Calculated properties

Formula, Symmetry, Theory, Result
Li₅TaO₅, "C2/m, no. 12", r2SCAN, n-type DOS effective mass 2.1 m₀; NC (300 K) 7.8e+19 per cm³; energy separation to the next conduction band 0.04 eV; hole effective mass mp* 2.0 m₀; valence band DOS mass 6.4 m₀; valence-band effective DOS at 300 K 4e+20 per cm³
Ni₃VSe₄, "P4̄3m, no. 215", HSE06, calculated VBM–CBM gap 1.38 eV